First-principles data

HSE06@PBE run on LiGaSiO4 (C2/m), neutral O vacancy (4-fold site), 28-atom cell finished: calculated largest gap near E_F = 3.787 eV, calculated E_LUMO − E_HOMO = 3.787 eV
AM05 run on antifluorite Rb2S, neutral sulfur vacancy, periodic cell with 24 atoms finished: calculated largest gap near E_F = 1.232 eV, calculated E_LUMO − E_HOMO = 0.722 eV